First-principles data

Mn$_2$RhPd (Fm$\bar{3}$m)
functional: r²SCAN
√⟨v_F²⟩: 6.32 10⁵ m/s
majority-spin plasma frequency squared minus minority-spin plasma frequency squared: 5.3 eV²

ScNi (Cmcm)
functional: r²SCAN
√⟨v_F²⟩: 4.22 10⁵ m/s
middle plasma frequency divided by the lowest: 1.5